Computed values

At the PBEsol0 level, a cadmium atom occupying an indium lattice site (Cd_In) in Ba2In2O5 (barium indate) (No. 123) (1 of 8 replaced) shows a calculated gap between filled and empty levels of 0.000 eV.
At the DFT (PBEsol) level, Y3Ru2Ge4 (No. 12) shows a volume of 19.2 Å³ per atom.
At the PET-OMat-S (machine-learned potential) level, a bismuth atom occupying a tellurium lattice site (Bi_Te) (next to 4 Cd) in PbCd3Se2Te2 (No. 8) (1 of 8 replaced) shows a substitution energy of 1.51 eV.
According to r2SCAN meta-GGA, a neutral hydrogen interstitial defect (H_i) in CdZn7SeTe7 (No. 6) (32-atom simulation cell, with respect to the elemental phases) (remark: doubtful) has a defect formation energy of 2.26 eV.
At the r2SCAN+SOC level, Pb substituting for Ge in Sr2Pt3Al4Ge (P-4m2) (1 in 4) (remark: doubtful: it includes the strain energy of another functional's geometry) shows a substitution energy of 0.81 eV.
At the OFR2 level, a neutral Co-on-Nb antisite in NbCo2Cu (Fm-3m) (32-atom cell, from the pure elements) (remark: doubtful: it includes the strain energy of another functional's geometry) shows a defect formation energy of 1.60 eV.
According to BEEF-vdW, a two-dimensional crystal of ZrNiBi (No. 63) (1 layer thick) has a density of states within about 0.2 eV of the Fermi level of 0.600 states/eV per atom.
At the HSE06+D3(BJ) level, an antimony atom occupying a tellurium lattice site (Sb_Te) (site 1 of 4) in VTe2 (vanadium ditelluride) (No. 187) (12.5% Sb substitution) shows a net spin moment of the cell of 5.662 μB and a largest spin moment on one atom of 2.036 μB.